Simulation summary

When In₄PAsSb₂ [Amm2] is calculated with HISS, the effective mass of electrons is 0.04 m_0.
We ran AM05 on CuNb [P4/mmm] (fixed NbPt cell) and found that its electronic DOS in a window of about ±0.2 eV centered on the Fermi energy is 0.966 states/eV per atom, its avg. Fermi velocity vF is 4.850 10⁵ m/s, its unscreened plasma energy averaged over polarisation directions is 7.113 eV, its Drude ħω_p (ab-plane component) is 7.865 eV, its ωp ∥ c is 5.296 eV and its directionally averaged resistivity–mean free path product is 5.951 10⁻¹⁶ Ω m².
When WTiSe3Te [P3m1] is calculated with OFR2, the calculated Eg is 0.00 eV.
When Ag2UO4 [I4/mmm] is calculated with r2SCAN-L, the effective mass of electrons is 0.50 m_0.